{"formula": "wet-chemical oxidation of the Ge-Si bond in native-oxide-capped SiGe (Ge(OSiH3)2(SiH3)-SiH3 cluster) by aqueous PAA (peracetic acid)", "case": "3 additional explicit water molecules, 1 M etchant, stepwise oxidation", "xc": "ωB97M-V/SMD//B3LYP-D4", "remark": "this method missed its lab check; ωB97M-V's barriers for Ge and SiGe are far above those from measured etch rates", "gas-phase electronic contribution to ΔG‡ at 25 °C [kJ mol⁻¹]": 4.2, "contribution of implicit solvation to the free energy of activation at 25 °C [kJ mol⁻¹]": 8.1, "ZPE contribution to ΔG‡ at 25 °C [kJ mol⁻¹]": 8.1, "thermal enthalpy component of the free energy barrier at 25 °C [kJ mol⁻¹]": -4.6, "entropic barrier −TΔS‡ at 25 °C [kJ mol⁻¹]": 66.2}